Relaxed structures from a DFT study of Ru at the coincidence interface of Mo(110) with Si-terminated 3C-SiC(111)

They can include metastable forms and reference structures, such as a clean host or a free molecule. Learned potentials proposed many of the starting structures, and made any amorphous part.

A periodic cell (C40Mo70RuSi40), relaxed in r2SCAN with the first 32 atoms held:
151
Lattice="-2.7286 7.7175 0 -10.9142 0 0 0.1092 -0.5503 23.1472" pbc="T T T"
Si -10.949 0.038 20.033
Si -5.492 0.038 20.033
Si -10.917 6.227 20.016
Si -5.46 6.227 20.016
Si -8.182 1.572 20.094
Si -2.725 1.572 20.094
Si -10.912 3.148 20.081
Si -5.455 3.148 20.081
Si -8.202 4.701 20.083
Si -2.745 4.701 20.083
C -7.278 0.025 20.551
C -1.821 0.025 20.551
C -10.006 4.699 20.576
C -4.549 4.699 20.576
C -12.711 6.24 20.667
C -7.254 6.24 20.667
C -10.028 1.592 20.796
C -4.571 1.592 20.796
C -7.26 3.145 20.77
C -1.803 3.145 20.77
Mo -10.318 -0.107 22.623
Mo -4.861 -0.107 22.623
Mo -8.581 2.448 22.64
Mo -3.124 2.448 22.64
Mo -12.339 5.031 22.587
Mo -6.882 5.031 22.587
Mo -7.63 -0.115 22.688
Mo -2.173 -0.115 22.688
Mo -11.343 2.441 22.689
Mo -5.886 2.441 22.689
Mo -9.587 5.02 22.696
Mo -4.13 5.02 22.696
Mo -9.624 1.727 1.707
Mo -6.886 1.746 1.67
Mo -4.166 1.727 1.708
Mo -1.429 1.745 1.672
Mo -10.567 4.294 1.661
Mo -7.831 4.312 1.693
Mo -5.108 4.295 1.662
Mo -2.374 4.312 1.698
Mo -11.477 6.864 1.698
Mo -8.714 6.884 1.707
Mo -6.015 6.864 1.7
Mo -3.257 6.884 1.712
Mo -10.568 0.461 3.903
Mo -7.839 0.458 3.914
Mo -5.113 0.475 3.893
Mo -2.379 0.462 3.926
Mo -11.478 3.03 3.904
Mo -8.746 3.034 3.889
Mo -6.015 3.037 3.899
Mo -3.283 3.039 3.895
Mo -12.374 5.605 3.907
Mo -9.658 5.621 3.902
Mo -6.919 5.608 3.892
Mo -4.193 5.62 3.916
Mo -9.686 1.746 6.118
Mo -6.949 1.773 6.106
Mo -4.229 1.782 6.132
Mo -1.48 1.769 6.118
Mo -10.566 4.327 6.093
Mo -7.86 4.337 6.09
Mo -5.101 4.344 6.106
Mo -2.402 4.331 6.12
Mo -11.494 6.919 6.109
Mo -8.774 6.922 6.117
Mo -6.031 6.943 6.079
Mo -3.302 6.906 6.128
Mo -6.889 5.685 8.172
Mo -11.458 3.026 8.334
Mo -8.817 3.034 8.273
Mo -6.046 3.145 8.319
Mo -12.384 5.548 8.32
Mo -9.674 5.668 8.306
Mo -10.633 0.444 8.414
Mo -7.936 0.529 8.379
Mo -2.466 0.543 8.391
Mo -5.228 0.555 8.382
Mo -3.34 3.078 8.358
Mo -4.195 5.701 8.424
Ru -7.959 4.523 10.203
Mo -6.962 2.277 10.502
Mo -10.513 4.567 10.493
Mo -6.859 6.738 10.489
Mo -9.897 1.605 10.58
Mo -4.346 1.682 10.575
Mo -1.888 3.049 10.607
Mo -4.644 4.501 10.617
Mo -12.893 6.242 10.605
Mo -9.715 7.343 10.614
Mo -1.583 -0.024 10.671
Si -10.929 3.062 12.546
Si -8.169 4.62 12.526
Si -2.745 4.618 12.513
Si -10.874 -0.01 12.598
Si -5.416 -0.001 12.575
Si -8.175 1.488 12.572
Si -2.71 1.518 12.588
Si -5.473 3.063 12.585
Si -10.939 6.118 12.569
Si -5.443 6.184 12.576
C -7.263 -0.051 13.162
C -1.776 -0.004 13.204
C -9.983 1.533 13.165
C -4.527 1.541 13.204
C -7.275 3.055 13.191
C -1.814 3.075 13.177
C -9.99 4.594 13.17
C -4.547 4.622 13.157
C -12.729 6.151 13.196
C -7.252 6.167 13.203
Si -7.265 -0.017 15.059
Si -1.804 0.01 15.081
Si -9.996 1.554 15.065
Si -4.539 1.552 15.085
Si -7.273 3.076 15.072
Si -1.82 3.096 15.063
Si -10 4.624 15.058
Si -4.545 4.637 15.056
Si -12.728 6.171 15.073
Si -7.259 6.179 15.076
C -9.082 0.011 15.651
C -3.617 0.016 15.672
C -6.36 1.534 15.673
C -0.898 1.558 15.671
C -9.087 3.092 15.675
C -3.631 3.103 15.673
C -11.812 4.629 15.663
C -6.353 4.624 15.661
C -9.077 6.169 15.665
C -3.624 6.177 15.668
Si -9.088 0.026 17.549
Si -3.629 0.027 17.558
Si -6.371 1.562 17.57
Si -0.911 1.573 17.57
Si -9.097 3.115 17.575
Si -3.64 3.119 17.574
Si -11.82 4.649 17.556
Si -6.362 4.646 17.554
Si -9.091 6.188 17.561
Si -3.636 6.19 17.564
C -10.894 0.032 18.15
C -10.914 6.198 18.121
C -5.456 6.196 18.125
C -5.435 0.027 18.154
C -8.193 1.582 18.184
C -2.734 1.586 18.184
C -10.914 3.104 18.182
C -5.459 3.099 18.179
C -8.163 4.651 18.173
C -2.706 4.654 18.175

A periodic cell (C40Mo69RuSi40), relaxed in r2SCAN with the first 32 atoms held:
150
Lattice="-2.7286 7.7175 0 -10.9142 0 0 0.1092 -0.5503 23.1472" pbc="T T T"
Si -10.949 0.038 20.033
Si -5.492 0.038 20.033
Si -10.917 6.227 20.016
Si -5.46 6.227 20.016
Si -8.182 1.572 20.094
Si -2.725 1.572 20.094
Si -10.912 3.148 20.081
Si -5.455 3.148 20.081
Si -8.202 4.701 20.083
Si -2.745 4.701 20.083
C -7.278 0.025 20.551
C -1.821 0.025 20.551
C -10.006 4.699 20.576
C -4.549 4.699 20.576
C -12.711 6.24 20.667
C -7.254 6.24 20.667
C -10.028 1.592 20.796
C -4.571 1.592 20.796
C -7.26 3.145 20.77
C -1.803 3.145 20.77
Mo -10.318 -0.107 22.623
Mo -4.861 -0.107 22.623
Mo -8.581 2.448 22.64
Mo -3.124 2.448 22.64
Mo -12.339 5.031 22.587
Mo -6.882 5.031 22.587
Mo -7.63 -0.115 22.688
Mo -2.173 -0.115 22.688
Mo -11.343 2.441 22.689
Mo -5.886 2.441 22.689
Mo -9.587 5.02 22.696
Mo -4.13 5.02 22.696
Mo -9.612 1.704 1.724
Mo -6.874 1.72 1.689
Mo -4.155 1.704 1.726
Mo -1.417 1.72 1.687
Mo -10.552 4.271 1.68
Mo -7.82 4.287 1.717
Mo -5.096 4.271 1.677
Mo -2.364 4.289 1.717
Mo -11.464 6.84 1.719
Mo -6.006 6.84 1.721
Mo -8.702 6.858 1.73
Mo -3.246 6.859 1.73
Mo -10.55 0.415 3.937
Mo -5.093 0.415 3.94
Mo -11.453 2.987 3.936
Mo -8.712 2.985 3.933
Mo -5.993 2.984 3.942
Mo -3.258 2.99 3.92
Mo -12.352 5.556 3.938
Mo -9.631 5.567 3.946
Mo -6.89 5.553 3.938
Mo -7.816 0.412 3.953
Mo -2.36 0.411 3.957
Mo -4.177 5.57 3.956
Mo -8.733 6.819 6.134
Mo -9.658 1.705 6.155
Mo -6.906 1.684 6.177
Mo -4.191 1.7 6.162
Mo -1.465 1.697 6.16
Mo -5.065 4.244 6.16
Mo -10.522 4.26 6.159
Mo -7.811 4.254 6.177
Mo -2.358 4.255 6.167
Mo -11.463 6.848 6.151
Mo -6.02 6.843 6.161
Mo -3.272 6.838 6.161
Mo -10.63 0.389 8.424
Ru -5.188 0.356 8.389
Mo -2.51 0.41 8.403
Mo -7.974 0.452 8.385
Mo -11.414 2.957 8.414
Mo -8.735 2.98 8.418
Mo -3.273 2.967 8.427
Mo -6.829 5.432 8.402
Mo -12.292 5.454 8.393
Mo -4.123 5.595 8.409
Mo -9.543 5.673 8.413
Mo -5.935 2.911 8.453
Mo -7.082 -0.034 10.62
Mo -1.643 -0.036 10.624
Mo -9.946 1.637 10.621
Mo -4.521 1.627 10.615
Mo -7.337 3.25 10.621
Mo -1.893 3.222 10.633
Mo -10.196 4.641 10.588
Mo -4.727 4.626 10.61
Mo -12.898 6.288 10.627
Mo -7.385 6.316 10.611
Si -8.215 1.61 12.507
Si -2.763 1.605 12.508
Si -5.518 3.149 12.523
Si -10.972 3.152 12.513
Si -8.252 4.716 12.509
Si -2.798 4.708 12.519
Si -10.967 6.247 12.503
Si -5.506 6.245 12.511
Si -10.941 0.075 12.553
Si -5.483 0.071 12.552
C -7.307 0.071 13.141
C -1.851 0.07 13.148
C -10.033 1.618 13.133
C -4.579 1.615 13.131
C -7.32 3.159 13.136
C -1.861 3.155 13.136
C -10.052 4.699 13.132
C -4.598 4.693 13.142
C -12.769 6.243 13.157
C -7.31 6.245 13.158
Si -7.306 0.061 15.035
Si -1.848 0.061 15.038
Si -10.032 1.609 15.032
Si -4.576 1.609 15.033
Si -7.311 3.148 15.03
Si -1.852 3.146 15.03
Si -10.037 4.692 15.029
Si -4.58 4.691 15.035
Si -12.757 6.232 15.041
Si -7.3 6.232 15.043
C -9.115 0.068 15.633
C -3.658 0.068 15.634
C -6.392 1.605 15.638
C -0.934 1.604 15.641
C -3.663 3.149 15.643
C -9.121 3.151 15.641
C -11.845 4.682 15.634
C -6.389 4.682 15.637
C -9.113 6.232 15.637
C -3.655 6.232 15.639
Si -9.107 0.059 17.536
Si -3.65 0.059 17.537
Si -11.839 4.681 17.538
Si -6.383 4.681 17.54
Si -9.112 6.223 17.544
Si -3.654 6.223 17.546
Si -6.389 1.601 17.551
Si -0.932 1.601 17.552
Si -9.116 3.148 17.555
Si -3.659 3.147 17.556
C -10.91 0.059 18.141
C -5.454 0.059 18.14
C -10.931 6.226 18.111
C -5.474 6.226 18.111
C -8.208 1.612 18.171
C -2.751 1.611 18.172
C -10.931 3.13 18.168
C -5.474 3.13 18.168
C -8.181 4.681 18.16
C -2.724 4.68 18.16

A periodic cell (C40Mo69RuSi40), relaxed in r2SCAN with the first 32 atoms held:
150
Lattice="-2.7286 7.7175 0 -10.9142 0 0 0.1092 -0.5503 23.1472" pbc="T T T"
Si -10.949 0.038 20.033
Si -5.492 0.038 20.033
Si -10.917 6.227 20.016
Si -5.46 6.227 20.016
Si -8.182 1.572 20.094
Si -2.725 1.572 20.094
Si -10.912 3.148 20.081
Si -5.455 3.148 20.081
Si -8.202 4.701 20.083
Si -2.745 4.701 20.083
C -7.278 0.025 20.551
C -1.821 0.025 20.551
C -10.006 4.699 20.576
C -4.549 4.699 20.576
C -12.711 6.24 20.667
C -7.254 6.24 20.667
C -10.028 1.592 20.796
C -4.571 1.592 20.796
C -7.26 3.145 20.77
C -1.803 3.145 20.77
Mo -10.318 -0.107 22.623
Mo -4.861 -0.107 22.623
Mo -8.581 2.448 22.64
Mo -3.124 2.448 22.64
Mo -12.339 5.031 22.587
Mo -6.882 5.031 22.587
Mo -7.63 -0.115 22.688
Mo -2.173 -0.115 22.688
Mo -11.343 2.441 22.689
Mo -5.886 2.441 22.689
Mo -9.587 5.02 22.696
Mo -4.13 5.02 22.696
Mo -9.606 1.718 1.726
Mo -6.869 1.731 1.687
Mo -4.15 1.72 1.722
Mo -1.414 1.731 1.69
Mo -10.551 4.281 1.675
Mo -7.816 4.303 1.717
Mo -5.093 4.283 1.678
Mo -2.359 4.304 1.716
Mo -11.456 6.855 1.723
Mo -8.698 6.871 1.729
Mo -6.001 6.854 1.72
Mo -3.238 6.873 1.726
Mo -10.538 0.44 3.936
Mo -5.08 0.441 3.941
Mo -2.344 0.444 3.943
Mo -11.442 3.016 3.933
Mo -8.713 3.01 3.915
Mo -5.989 3.016 3.939
Mo -3.253 3.016 3.926
Mo -12.341 5.582 3.934
Mo -6.883 5.581 3.941
Mo -7.802 0.435 3.959
Mo -9.619 5.597 3.956
Mo -4.166 5.6 3.953
Mo -10.513 4.297 6.149
Mo -9.638 1.744 6.157
Mo -6.899 1.749 6.162
Mo -4.188 1.742 6.162
Mo -1.445 1.733 6.155
Mo -7.801 4.302 6.166
Mo -5.055 4.302 6.154
Mo -2.344 4.296 6.164
Mo -11.449 6.887 6.157
Mo -8.707 6.875 6.168
Mo -5.998 6.884 6.158
Mo -3.255 6.869 6.162
Ru -6.815 5.537 8.336
Mo -10.601 0.431 8.422
Mo -5.17 0.441 8.438
Mo -7.897 0.526 8.402
Mo -2.471 0.46 8.376
Mo -11.402 2.992 8.41
Mo -3.27 3.013 8.411
Mo -8.71 3.071 8.418
Mo -5.939 3.052 8.421
Mo -12.276 5.498 8.393
Mo -9.576 5.65 8.415
Mo -4.09 5.655 8.423
Mo -1.649 -0.077 10.634
Mo -9.961 1.606 10.618
Mo -4.492 1.601 10.607
Mo -7.335 3.069 10.635
Mo -1.884 3.174 10.62
Mo -10.174 4.604 10.602
Mo -4.754 4.593 10.581
Mo -7.453 6.233 10.567
Mo -12.913 6.272 10.635
Mo -7.114 -0.097 10.653
Si -5.486 0.034 12.546
Si -8.225 1.557 12.529
Si -2.763 1.57 12.514
Si -10.979 3.111 12.52
Si -5.522 3.107 12.519
Si -8.256 4.662 12.491
Si -2.81 4.669 12.51
Si -10.975 6.201 12.518
Si -5.519 6.203 12.497
Si -10.951 0.039 12.561
C -1.862 0.03 13.146
C -10.043 1.578 13.143
C -4.579 1.576 13.135
C -7.324 3.113 13.14
C -1.867 3.121 13.138
C -10.056 4.653 13.134
C -4.608 4.655 13.136
C -7.317 6.199 13.139
C -7.312 0.022 13.152
C -12.778 6.202 13.158
Si -7.31 0.031 15.041
Si -1.856 0.033 15.037
Si -10.04 1.582 15.04
Si -4.581 1.581 15.035
Si -7.316 3.121 15.032
Si -1.859 3.122 15.032
Si -10.04 4.663 15.031
Si -4.587 4.665 15.031
Si -12.763 6.204 15.043
Si -7.307 6.204 15.033
C -9.12 0.042 15.636
C -3.665 0.04 15.632
C -6.396 1.579 15.641
C -0.942 1.579 15.642
C -9.126 3.125 15.645
C -3.669 3.126 15.643
C -11.849 4.657 15.636
C -6.395 4.658 15.634
C -9.117 6.205 15.637
C -3.662 6.206 15.638
Si -9.111 0.043 17.538
Si -3.654 0.043 17.536
Si -11.842 4.666 17.539
Si -6.386 4.667 17.538
Si -9.114 6.208 17.545
Si -3.658 6.208 17.545
Si -6.392 1.587 17.552
Si -0.936 1.587 17.553
Si -9.119 3.133 17.558
Si -3.662 3.133 17.556
C -10.914 0.046 18.141
C -5.456 0.046 18.14
C -10.933 6.212 18.112
C -5.477 6.212 18.111
C -8.211 1.599 18.172
C -2.755 1.598 18.171
C -10.935 3.117 18.169
C -5.477 3.118 18.168
C -8.183 4.668 18.161
C -2.726 4.668 18.16

A slab (C40Mo70RuSi40, net moment 1.8 μB), relaxed in r2SCAN with the first 32 atoms held:
151
Lattice="-2.7286 7.7175 0 -10.9142 0 0 0 0 34.14" pbc="T T F"
Si -5.492 0.038 13.994
Si -0.035 0.038 13.994
Si -10.912 3.148 14.042
Si -5.455 3.148 14.042
Si -8.202 4.701 14.045
Si -2.745 4.701 14.045
Si -10.917 6.227 13.978
Si -5.46 6.227 13.978
Si -8.182 1.572 14.055
Si -2.725 1.572 14.055
C -7.278 0.025 14.513
C -1.821 0.025 14.513
C -10.006 4.699 14.537
C -4.549 4.699 14.537
C -12.711 6.24 14.628
C -7.254 6.24 14.628
C -7.26 3.145 14.731
C -1.803 3.145 14.731
C -10.028 1.592 14.758
C -4.571 1.592 14.758
Mo -12.339 5.031 16.548
Mo -6.882 5.031 16.548
Mo -11.343 2.441 16.65
Mo -8.581 2.448 16.601
Mo -5.886 2.441 16.65
Mo -3.124 2.448 16.601
Mo -13.046 7.61 16.584
Mo -10.358 7.602 16.65
Mo -7.589 7.61 16.584
Mo -4.901 7.602 16.65
Mo -9.587 5.02 16.657
Mo -4.13 5.02 16.657
Ru -7.315 6.222 4.98
Si -0.056 0.04 6.487
Si -8.239 1.593 6.488
Si -2.793 1.578 6.476
Si -10.968 3.133 6.484
Si -5.521 3.143 6.478
Si -8.204 4.735 6.529
Si -2.784 4.681 6.482
Si -10.952 6.224 6.475
Si -5.579 6.22 6.532
Si -8.203 7.711 6.529
C -1.872 0.033 7.072
C -7.304 0.05 7.072
C -10.052 1.588 7.084
C -4.605 1.589 7.069
C -7.329 3.145 7.076
C -1.871 3.126 7.075
C -10.035 4.677 7.069
C -4.601 4.689 7.072
C -12.767 6.219 7.077
C -7.322 6.223 7.282
Si -7.306 0.045 8.99
Si -1.858 0.044 8.99
Si -10.043 1.593 8.988
Si -4.589 1.591 8.989
Si -7.317 3.137 8.993
Si -1.861 3.13 8.98
Si -10.036 4.678 8.989
Si -4.587 4.681 8.99
Si -12.763 6.219 8.981
Si -7.309 6.221 9.091
C -9.119 0.052 9.592
C -3.659 0.065 9.629
C -6.401 1.591 9.608
C -0.944 1.588 9.604
C -9.127 3.136 9.612
C -3.673 3.137 9.602
C -11.85 4.669 9.591
C -6.389 4.662 9.632
C -9.13 6.22 9.635
C -3.659 6.22 9.601
Si -9.112 0.05 11.492
Si -3.65 0.059 11.511
Si -6.394 1.592 11.512
Si -0.937 1.593 11.509
Si -9.12 3.139 11.516
Si -3.663 3.14 11.513
Si -11.844 4.673 11.493
Si -6.382 4.667 11.515
Si -9.125 6.216 11.521
Si -3.657 6.217 11.502
C -10.913 0.053 12.105
C -5.457 0.053 12.112
C -8.213 1.603 12.138
C -2.752 1.61 12.145
C -10.936 3.123 12.133
C -5.476 3.118 12.142
C -8.185 4.673 12.134
C -2.728 4.674 12.124
C -10.941 6.218 12.084
C -5.475 6.22 12.083
Mo -9.496 1.16 18.832
Mo -6.761 1.178 18.795
Mo -4.041 1.159 18.834
Mo -1.302 1.177 18.792
Mo -10.442 3.725 18.786
Mo -7.706 3.746 18.82
Mo -4.986 3.726 18.782
Mo -2.249 3.745 18.821
Mo -11.346 6.299 18.824
Mo -8.592 6.313 18.837
Mo -5.893 6.299 18.827
Mo -3.131 6.312 18.839
Mo -8.604 2.45 21.035
Mo -11.334 2.451 21.037
Mo -5.872 2.45 21.037
Mo -3.147 2.45 21.014
Mo -12.229 5.015 21.045
Mo -6.782 5.022 21.029
Mo -13.149 7.593 21.026
Mo -7.702 7.6 21.042
Mo -9.512 5.035 21.052
Mo -4.053 5.028 21.051
Mo -10.423 7.584 21.06
Mo -4.968 7.592 21.059
Mo -1.327 1.166 23.25
Mo -6.786 1.148 23.275
Mo -9.514 1.165 23.275
Mo -4.065 1.155 23.276
Mo -7.693 3.735 23.273
Mo -4.963 3.732 23.254
Mo -2.228 3.745 23.274
Mo -10.419 3.751 23.279
Mo -11.332 6.318 23.285
Mo -8.604 6.298 23.287
Mo -5.882 6.311 23.254
Mo -3.138 6.305 23.256
Mo -8.602 2.449 25.471
Mo -5.891 2.444 25.494
Mo -3.145 2.449 25.511
Mo -11.316 2.456 25.494
Mo -12.246 5.034 25.541
Mo -9.523 5.027 25.523
Mo -6.797 5.028 25.504
Mo -4.064 5.026 25.478
Mo -13.139 7.589 25.504
Mo -10.412 7.59 25.523
Mo -7.691 7.583 25.54
Mo -4.957 7.59 25.479
Mo -1.293 1.12 27.63
Mo -9.601 1.226 27.611
Mo -4 1.183 27.568
Mo -6.817 1.296 27.57
Mo -10.392 3.602 27.568
Mo -7.604 3.672 27.613
Mo -2.293 3.716 27.568
Mo -5.001 3.778 27.629
Mo -5.764 6.287 27.633
Mo -3.257 6.33 27.633

A slab (C40Mo69RuSi40, net moment 2 μB), relaxed in r2SCAN with the first 32 atoms held:
150
Lattice="-2.7286 7.7175 0 -10.9142 0 0 0 0 34.14" pbc="T T F"
Si -5.492 0.038 13.994
Si -0.035 0.038 13.994
Si -10.912 3.148 14.042
Si -5.455 3.148 14.042
Si -8.202 4.701 14.045
Si -2.745 4.701 14.045
Si -10.917 6.227 13.978
Si -5.46 6.227 13.978
Si -8.182 1.572 14.055
Si -2.725 1.572 14.055
C -7.278 0.025 14.513
C -1.821 0.025 14.513
C -10.006 4.699 14.537
C -4.549 4.699 14.537
C -12.711 6.24 14.628
C -7.254 6.24 14.628
C -7.26 3.145 14.731
C -1.803 3.145 14.731
C -10.028 1.592 14.758
C -4.571 1.592 14.758
Mo -12.339 5.031 16.548
Mo -6.882 5.031 16.548
Mo -11.343 2.441 16.65
Mo -8.581 2.448 16.601
Mo -5.886 2.441 16.65
Mo -3.124 2.448 16.601
Mo -13.046 7.61 16.584
Mo -10.358 7.602 16.65
Mo -7.589 7.61 16.584
Mo -4.901 7.602 16.65
Mo -9.587 5.02 16.657
Mo -4.13 5.02 16.657
Si -5.511 0.048 6.502
Si -0.054 0.048 6.502
Si -8.242 1.587 6.505
Si -2.785 1.587 6.505
Si -10.969 3.136 6.501
Si -5.512 3.136 6.501
Si -8.239 4.677 6.5
Si -2.781 4.677 6.5
Si -10.966 6.224 6.502
Si -5.509 6.224 6.502
C -7.318 0.047 7.099
C -1.861 0.047 7.099
C -10.051 1.594 7.099
C -4.594 1.594 7.099
C -7.324 3.131 7.096
C -1.867 3.131 7.096
C -10.049 4.68 7.095
C -4.592 4.68 7.095
C -12.776 6.221 7.095
C -7.318 6.221 7.094
Si -7.311 0.047 8.999
Si -1.854 0.047 8.999
Si -10.044 1.594 9.001
Si -4.587 1.594 9.001
Si -7.317 3.132 8.998
Si -1.86 3.132 8.998
Si -10.041 4.679 8.997
Si -4.584 4.679 8.997
Si -12.766 6.221 8.996
Si -7.309 6.221 8.996
C -9.122 0.054 9.606
C -3.665 0.053 9.605
C -6.401 1.59 9.62
C -0.944 1.59 9.62
C -9.128 3.137 9.62
C -3.671 3.137 9.62
C -11.852 4.671 9.606
C -6.395 4.671 9.606
C -9.117 6.221 9.612
C -3.66 6.221 9.612
Si -9.112 0.05 11.498
Si -3.655 0.05 11.498
Si -6.395 1.593 11.516
Si -0.937 1.593 11.516
Si -9.121 3.14 11.52
Si -3.664 3.14 11.52
Si -11.844 4.674 11.501
Si -6.387 4.675 11.5
Si -9.115 6.217 11.507
Si -3.658 6.217 11.507
C -10.913 0.052 12.111
C -5.456 0.052 12.111
C -8.213 1.604 12.144
C -2.756 1.604 12.144
C -10.937 3.124 12.139
C -5.48 3.124 12.139
C -8.185 4.675 12.132
C -2.728 4.674 12.132
C -10.934 6.219 12.082
C -5.477 6.219 12.082
Mo -9.496 1.159 18.833
Mo -6.759 1.179 18.797
Mo -4.041 1.158 18.834
Mo -1.302 1.175 18.793
Mo -10.44 3.723 18.786
Mo -7.705 3.745 18.822
Mo -4.985 3.726 18.783
Mo -2.248 3.745 18.82
Mo -11.346 6.298 18.826
Mo -8.592 6.311 18.835
Mo -5.892 6.299 18.828
Mo -3.132 6.312 18.839
Mo -8.603 2.447 21.037
Mo -5.871 2.448 21.038
Mo -3.146 2.448 21.014
Mo -11.331 2.45 21.038
Mo -12.228 5.014 21.044
Mo -6.783 5.019 21.028
Mo -13.147 7.591 21.027
Mo -7.699 7.599 21.045
Mo -9.51 5.033 21.053
Mo -4.05 5.026 21.051
Mo -10.422 7.582 21.061
Mo -4.967 7.589 21.058
Mo -1.324 1.161 23.247
Mo -4.965 3.728 23.248
Mo -6.785 1.143 23.278
Mo -4.066 1.149 23.286
Mo -9.513 1.159 23.277
Mo -10.415 3.746 23.279
Mo -7.689 3.728 23.277
Mo -2.224 3.746 23.27
Mo -11.331 6.315 23.283
Mo -8.605 6.291 23.28
Mo -5.881 6.308 23.257
Mo -3.144 6.304 23.261
Mo -11.314 2.448 25.498
Mo -8.596 2.443 25.479
Mo -5.878 2.435 25.498
Mo -3.122 2.477 25.476
Mo -12.236 5.032 25.544
Mo -9.528 5.02 25.527
Mo -6.794 5.023 25.507
Mo -4.071 5.02 25.48
Mo -7.716 7.544 25.532
Mo -13.142 7.584 25.508
Mo -10.407 7.589 25.537
Mo -4.963 7.596 25.483
Ru -3.996 1.16 27.447
Mo -2.306 3.68 27.541
Mo -9.617 1.217 27.628
Mo -6.796 1.295 27.576
Mo -10.403 3.588 27.58
Mo -7.608 3.644 27.607
Mo -5.001 3.777 27.643
Mo -5.76 6.284 27.643
Mo -3.289 6.312 27.635
Mo -1.261 1.106 27.659

A slab (C40Mo69RuSi40, net moment 2 μB), relaxed in r2SCAN with the first 32 atoms held:
150
Lattice="-2.7286 7.7175 0 -10.9142 0 0 0 0 34.14" pbc="T T F"
Si -5.492 0.038 13.994
Si -0.035 0.038 13.994
Si -10.912 3.148 14.042
Si -5.455 3.148 14.042
Si -8.202 4.701 14.045
Si -2.745 4.701 14.045
Si -10.917 6.227 13.978
Si -5.46 6.227 13.978
Si -8.182 1.572 14.055
Si -2.725 1.572 14.055
C -7.278 0.025 14.513
C -1.821 0.025 14.513
C -10.006 4.699 14.537
C -4.549 4.699 14.537
C -12.711 6.24 14.628
C -7.254 6.24 14.628
C -7.26 3.145 14.731
C -1.803 3.145 14.731
C -10.028 1.592 14.758
C -4.571 1.592 14.758
Mo -12.339 5.031 16.548
Mo -6.882 5.031 16.548
Mo -11.343 2.441 16.65
Mo -8.581 2.448 16.601
Mo -5.886 2.441 16.65
Mo -3.124 2.448 16.601
Mo -13.046 7.61 16.584
Mo -10.358 7.602 16.65
Mo -7.589 7.61 16.584
Mo -4.901 7.602 16.65
Mo -9.587 5.02 16.657
Mo -4.13 5.02 16.657
Si -5.511 0.048 6.502
Si -0.054 0.048 6.502
Si -8.242 1.587 6.505
Si -2.785 1.587 6.505
Si -10.969 3.136 6.501
Si -5.512 3.136 6.501
Si -8.239 4.677 6.5
Si -2.782 4.677 6.5
Si -10.966 6.224 6.502
Si -5.509 6.224 6.502
C -7.318 0.047 7.099
C -1.861 0.047 7.099
C -10.051 1.593 7.099
C -4.594 1.593 7.099
C -7.324 3.131 7.096
C -1.867 3.131 7.096
C -10.049 4.68 7.095
C -4.592 4.68 7.095
C -12.776 6.221 7.095
C -7.318 6.221 7.095
Si -7.311 0.047 8.999
Si -1.854 0.047 8.999
Si -10.044 1.594 9.001
Si -4.587 1.594 9.001
Si -7.317 3.132 8.998
Si -1.86 3.132 8.998
Si -10.041 4.679 8.997
Si -4.584 4.679 8.997
Si -12.766 6.221 8.997
Si -7.309 6.221 8.996
C -9.122 0.053 9.606
C -3.665 0.053 9.605
C -6.401 1.59 9.62
C -0.944 1.59 9.62
C -9.128 3.137 9.62
C -3.671 3.137 9.62
C -11.852 4.671 9.606
C -6.395 4.671 9.606
C -9.117 6.221 9.612
C -3.66 6.221 9.612
Si -3.655 0.05 11.498
Si -9.112 0.05 11.498
Si -6.395 1.593 11.516
Si -0.937 1.593 11.516
Si -9.121 3.14 11.52
Si -3.664 3.14 11.52
Si -11.844 4.674 11.501
Si -6.387 4.675 11.5
Si -9.115 6.217 11.507
Si -3.658 6.217 11.507
C -10.913 0.052 12.111
C -5.456 0.052 12.111
C -8.213 1.604 12.144
C -2.756 1.604 12.143
C -10.937 3.124 12.139
C -5.48 3.124 12.139
C -8.185 4.675 12.132
C -2.728 4.674 12.132
C -10.934 6.219 12.082
C -5.477 6.219 12.082
Mo -9.495 1.161 18.834
Mo -6.761 1.179 18.796
Mo -4.042 1.159 18.834
Mo -1.302 1.176 18.794
Mo -10.44 3.725 18.787
Mo -7.706 3.746 18.822
Mo -4.985 3.727 18.781
Mo -2.248 3.745 18.822
Mo -11.346 6.298 18.824
Mo -8.592 6.313 18.837
Mo -5.893 6.299 18.827
Mo -3.13 6.313 18.838
Mo -11.333 2.45 21.039
Mo -8.602 2.449 21.038
Mo -5.872 2.452 21.036
Mo -3.145 2.453 21.016
Mo -12.227 5.016 21.045
Mo -6.779 5.023 21.027
Mo -13.148 7.594 21.03
Mo -7.702 7.601 21.041
Mo -9.512 5.035 21.052
Mo -4.051 5.03 21.05
Mo -10.421 7.588 21.063
Mo -4.966 7.592 21.057
Mo -4.961 3.735 23.25
Mo -6.787 1.145 23.287
Mo -9.511 1.16 23.28
Mo -4.062 1.156 23.272
Mo -1.324 1.166 23.255
Mo -10.417 3.745 23.284
Mo -7.697 3.735 23.268
Mo -2.224 3.744 23.276
Mo -11.33 6.315 23.286
Mo -8.605 6.301 23.284
Mo -5.885 6.317 23.253
Mo -3.137 6.302 23.255
Mo -8.589 2.447 25.474
Mo -3.145 2.442 25.514
Mo -11.315 2.451 25.502
Mo -5.864 2.464 25.464
Mo -9.521 5.028 25.518
Mo -6.806 5.036 25.493
Mo -4.056 5.027 25.478
Mo -13.13 7.588 25.517
Mo -10.418 7.555 25.54
Mo -7.701 7.601 25.547
Mo -4.961 7.589 25.484
Mo -12.247 5.024 25.551
Ru -6.859 1.339 27.491
Mo -1.299 1.118 27.643
Mo -9.606 1.213 27.628
Mo -4.017 1.154 27.575
Mo -10.357 3.584 27.58
Mo -7.658 3.726 27.577
Mo -2.311 3.691 27.573
Mo -5.011 3.758 27.593
Mo -5.766 6.273 27.626
Mo -3.262 6.326 27.634
